Formula; Space group; Case; Theory; Remark; Result
TiSiO4; C2; -; PBEsol; -; "m_h* (harmonic average over directions) 2.023 m_e; Hill-averaged shear modulus G_H 14.22 GPa; isotropic Young's modulus in the Voigt–Reuss–Hill (VRH) scheme 31.05 GPa; ν (Hill average) 0.092; longitudinal sound velocity v_l (polycrystalline) 3.847 km s⁻¹"
high quartz (SiO2); -; +1% biaxial strain in the (0001) plane; PBEsol; doubtful; m_h* (harmonic average over directions) 2.428 m_e